Formula, Space group, Method, Volume per atom [Å³/atom]
Au2ZnCl4, I-42m, HISS+SOC, 28